DFT results

When Ba4Na4Se3SF4 in I4mm, #107 is calculated with vdW-DF2 (remark: doubtful: it includes the strain energy of another functional's geometry), the ΔH_mix relative to BaNaSeF (P4/nmm) and BaNaSF (P4/nmm) is 2.451 meV atom⁻¹. When Ba4Na4SeS3F4 in I4mm, #107 is calculated with HSE, the ΔH_mix relative to BaNaSeF (P4/nmm) and BaNaSF (P4/nmm) is 2.099 meV atom⁻¹.